How well do first-principles methods describe CsGeTaS5 (P-1)?

### Density
| source | value | notes |
|---|---|---|
| experiment | 4.363 g/cm³ | triclinic, calculated from X-ray cell |
| r2SCAN meta-GGA | 4.12 g/cm³ | calculated |
| HSE06 hybrid DFT | 3.922 g/cm³ | calculated |
| r²SCAN+rVV10 | 4.38 g/cm³ | calculated |